DFT results

formula; theory; remark; exchange diffusion barrier with a surface atom [eV]
single Co adatom on one pseudomorphic layer of Ru grown on Ta(110); r²SCAN+rVV10; "not checked against measurements; it's partly embedded in the top layer; functionals disagree on its spin; the slab's magnetism may be an artefact; the clean slab's structure differs between functionals; the added element's arrangement is assumed"; 0.582
isolated Mo atom adsorbed on Cu(100) covered by two pseudomorphic Pd overlayers; GGA-PBEsol; "not checked against measurements; it may sink or react before it hops; the adatom is partly embedded, or the surface buckles under it; probably depends on the cell's size; functionals disagree on its spin; the added element's arrangement is assumed"; 0.259